binary-encounter-Bethe (BEB) theory on Hartree-Fock orbitals with an ωB97M-V threshold run on gaseous La(iPrCp), name: (isopropylcyclopentadienyl)lanthanum (remark: not checked against measurements; its ionization threshold is unsure; Hartree-Fock's electronic state may differ from DFT's; a ground state's spin is unsure; spin-contaminated) finished: electron-impact total ionization cross section (TICS) at 8 eV = 3.92 Å², electron-impact total ionization cross section (TICS) at 10 eV = 6.03 Å², electron-impact total ionization cross section (TICS) at 12 eV = 7.89 Å², electron-impact total ionization cross section (TICS) at 15 eV = 10.4 Å², electron-impact total ionization cross section (TICS) at 20 eV = 15.0 Å², electron-impact total ionization cross section (TICS) at 30 eV = 21.1 Å²
DFT-PBEsol run on t-HfO₂ (P42/nmc), clamped to the polar phase's (101) plane at +1% biaxial strain, in its own lowest orientation (remark: not checked against measurements) finished: calculated electronic band gap = 4.6 eV
DFT-r2SCAN run on Gd-doped wurtzite Al₀.₈₃Sc₀.₁₇N with Gd on 4.17% of cation sites, stress-free, one quasi-random Al38Sc8Gd2N48 cell, single domain (remark: the same calculation in r2SCAN+rVV10 missed its lab check) finished: piezo coefficient d33 = 10.2 pm/V, piezo coefficient d31 = -4.0 pm/V, piezo coefficient d15 = -3.1 pm/V, effective d33,f of a film clamped by its substrate, along c = 6.63 pm/V
rev-vdW-DF2 run on CH₂* on CH₃-precovered Ru(0001), 6.9 CH₃ nm⁻², 1.02 nm² cell (remark: this method missed its lab check on clean surfaces) finished: reaction energy of formation from gaseous CH₄ and gaseous H₂ = 1.07 eV, change in adsorption energy relative to the clean surface (positive = weaker binding) = 0.67 eV